Simulation summary

Crystal & Space group & System & Method & Remark & Result \\
\hline
D022-Ga$_3$Ti & - & +1.6% isotropic strain within the (100) plane & GGA-PBEsol & doubtful & out-of-plane strain ε$_⊥$ for the (100) orientation -1.075 % \\
MnRbCsH$_6$ & F$\bar{4}$3m & - & GGA-PBEsol & doubtful & harmonic mean of the directional hole effective masses 1.727 m_e \\
NiSi2 & Fm-3m & - & SevenNet-l3i5 (machine-learned potential) & - & G$_H$ 17.16 GPa; VRH Young's modulus 49.65 GPa; elastic constant C$_{11}$ 169.8 GPa; elastic constant C$_{12}$ 147.6 GPa; elastic constant C$_{44}$ 22.98 GPa \\
MnCo$_2$Fe$_3$ & P$\bar{3}$m1 & +2% isotropic strain within the (10$\bar{1}$0) plane & GGA-PBEsol & - & electronic density of states near the Fermi level (within about 0.2 eV) 0.950 states/eV per atom; degree of spin polarisation around E$_F$ 32.71 %; largest atomic spin magnetic moment 2.666 μ_B; E$_{strain}$ 10.01 meV/atom; avg. in-plane stress (+ = tension) 7.012 GPa \\